{"formula": "K8Ag2WS8", "sg": "C2, No. 5", "xc": "HSE06 hybrid DFT", "calculated energy band gap [eV]": 1.97}
{"formula": "(0001) Sc3HfIrPt3BiSb3 surface", "sg": "R3m, No. 160", "xc": "DFT (PBEsol)", "remark": "may be polar", "E_surf [J m-2]": 1.53}